Simulation summary

When monoclinic As₃SnZn₂ (space group Cc) is calculated with r2SCAN+rVV10, the elastic constant (C44) is 15.1 GPa, the elastic constant (C55) is 19.0 GPa, the elastic constant (C66) is 25.4 GPa, the elastic constant (C15) is 7.8 GPa, the elastic constant (C25) is -8.6 GPa and the elastic constant (C35) is 1.3 GPa.
When Ca2Ag3AsO6 (space group C2/m) is calculated with r2SCAN, the elastic constant (C46) is -0.5 GPa.
We ran r2SCAN on MgScHf2N4 (space group Imma) and found that its elastic constant (C11) is 435 GPa, its elastic constant (C12) is 91.6 GPa, its elastic constant (C13) is 127 GPa, its elastic constant (C22) is 473 GPa, its elastic constant (C23) is 115 GPa and its elastic constant (C33) is 429 GPa.
We ran r2SCAN+rVV10 on monoclinic CuFHO (space group P2₁/c) and found that its elastic constant (C46) is -13.4 GPa.
When BaSb2B4O12 (space group C2/c) is calculated with r2SCAN, the elastic constant (C46) is 29.4 GPa.
When cubic FeGaV₆ (space group Pm3̄) is calculated with r2SCAN, the elastic constant (C11) is 335 GPa, the elastic constant (C12) is 93.5 GPa and the elastic constant (C44) is 78.4 GPa.
When NiAs-type IrSn is calculated with r2SCAN, the elastic constant (C11) is 215 GPa, the elastic constant (C12) is 148 GPa, the elastic constant (C13) is 132 GPa, the elastic constant (C33) is 316 GPa and the elastic constant (C44) is 107 GPa.
We ran r2SCAN on Y3Pd2Al9 (space group Immm) and found that its elastic constant (C11) is 182 GPa, its elastic constant (C12) is 74.1 GPa, its elastic constant (C13) is 48.5 GPa, its elastic constant (C22) is 117 GPa, its elastic constant (C23) is 58.8 GPa and its elastic constant (C33) is 187 GPa.
We ran r2SCAN+rVV10 on rhombohedral In₃Se₂ (space group R3̄m) and found that its elastic constant (C11) is 71.7 GPa, its elastic constant (C12) is 27.4 GPa, its elastic constant (C13) is 30.9 GPa, its elastic constant (C33) is 54.3 GPa, its elastic constant (C44) is 29.7 GPa and its elastic constant (C14) is -11.9 GPa.
When monoclinic AlPdTi₆ (space group C2/m) is calculated with r2SCAN, the elastic constant (C44) is 57.6 GPa, the elastic constant (C55) is 44.0 GPa, the elastic constant (C66) is 40.5 GPa, the elastic constant (C15) is 2.5 GPa, the elastic constant (C25) is -9.3 GPa and the elastic constant (C35) is 12.2 GPa.
When NiCrSe4 (space group C2/m) is calculated with r2SCAN+rVV10, the elastic constant (C46) is -11.5 GPa.
We ran r2SCAN on Fe4Co3 (space group I4/mmm) and found that its elastic constant (C11) is 302 GPa, its elastic constant (C12) is 151 GPa, its elastic constant (C13) is 145 GPa, its elastic constant (C33) is 295 GPa, its elastic constant (C44) is 139 GPa and its elastic constant (C66) is 145 GPa.
We ran r2SCAN on tetragonal NiPd₆Ta (space group I4/mmm) and found that its elastic constant (C11) is 271 GPa, its elastic constant (C12) is 166 GPa, its elastic constant (C13) is 162 GPa, its elastic constant (C33) is 272 GPa, its elastic constant (C44) is 95.9 GPa and its elastic constant (C66) is 111 GPa.
When Al (space group Fm-3m) is calculated with r2SCAN, the elastic constant (C11) is 144 GPa, the elastic constant (C12) is 68.1 GPa and the elastic constant (C44) is 47.4 GPa. When it is measured, the C11 is 108 GPa (fcc, single crystal, 298 K), the C12 is 60.7 GPa (fcc, 298 K) and the C44 is 28.2 GPa (fcc, single crystal).
We ran r2SCAN on rhombohedral Ag₆F₁₂Ru (space group R3̄) and found that its elastic constant (C11) is 67.5 GPa, its elastic constant (C12) is 50.6 GPa, its elastic constant (C13) is 37.4 GPa, its elastic constant (C33) is 62.5 GPa, its elastic constant (C44) is 6.4 GPa and its elastic constant (C14) is 0.7 GPa.
When monoclinic AsCl₂Hg₂ (space group C2/m) is calculated with r2SCAN+rVV10, the elastic constant (C11) is 98.3 GPa, the elastic constant (C12) is 32.7 GPa, the elastic constant (C13) is 33.4 GPa, the elastic constant (C22) is 60.9 GPa, the elastic constant (C23) is 43.4 GPa and the elastic constant (C33) is 56.4 GPa.
We ran r2SCAN on rhombohedral Rh₃Sr (space group R3̄m) and found that its elastic constant (C11) is 180 GPa, its elastic constant (C12) is 98.9 GPa, its elastic constant (C13) is 90.7 GPa, its elastic constant (C33) is 236 GPa, its elastic constant (C44) is 38.8 GPa and its elastic constant (C14) is 20.5 GPa.
We ran r2SCAN on orthorhombic Ca₁₂InZn₅ (space group Immm) and found that its elastic constant (C44) is 18.1 GPa, its elastic constant (C55) is 17.5 GPa and its elastic constant (C66) is 18.7 GPa.
We ran r2SCAN on HfPd6Te (space group P4/mmm) and found that its elastic constant (C11) is 219 GPa, its elastic constant (C12) is 138 GPa, its elastic constant (C13) is 121 GPa, its elastic constant (C33) is 203 GPa, its elastic constant (C44) is 39.9 GPa and its elastic constant (C66) is 80.0 GPa.
When monoclinic CIr₂La₂Si₂ (space group C2/m) is calculated with r2SCAN, the elastic constant (C46) is 5.1 GPa.
When tavorite FLiMgO₄S is calculated with r2SCAN, the elastic constant (C44) is 49.5 GPa, the elastic constant (C55) is 35.2 GPa, the elastic constant (C66) is 17.8 GPa, the elastic constant (C14) is 11.1 GPa, the elastic constant (C15) is -6.2 GPa and the elastic constant (C16) is -15.7 GPa.
We ran r2SCAN on orthorhombic Si₂Y₃ (space group Immm) and found that its elastic constant (C44) is 26.3 GPa, its elastic constant (C55) is 63.4 GPa and its elastic constant (C66) is 73.9 GPa.
We ran r2SCAN on Zn2GaV3O11 (space group P-1) and found that its elastic constant (C45) is -4.5 GPa, its elastic constant (C46) is -0.1 GPa and its elastic constant (C56) is -2.9 GPa.
We ran r2SCAN on Y3Mg2RuIr2Zn (space group Amm2) and found that its elastic constant (C11) is 139 GPa, its elastic constant (C12) is 86.1 GPa, its elastic constant (C13) is 93.3 GPa, its elastic constant (C22) is 152 GPa, its elastic constant (C23) is 62.9 GPa and its elastic constant (C33) is 143 GPa.